gaseous Sc(vinyl)Cl2, name: dichloro(vinyl)scandium
functional: ωB97M-V//ωB97X-D3(BJ)
remark: not checked against measurements
IP_vert: 10.34 eV
adiabatic ionisation potential (AIP) for forming the rearranged cation: 9.10 eV
vertical electron affinity (VEA): 0.84 eV
adiabatic electron affinity (rearranged anion): 1.28 eV
VDE (rearranged anion): 1.69 eV

gaseous Rh(MeCp)(CO)2, name: dicarbonyl(methylcyclopentadienyl)rhodium
functional: PBE0-D3(BJ)//ωB97X-D3(BJ)
remark: not checked against measurements
IP_vert: 7.47 eV
adiabatic ionization energy: 7.17 eV
adiabatic electron affinity (EA_a): 0.54 eV
negative-ion vertical detachment energy: 1.30 eV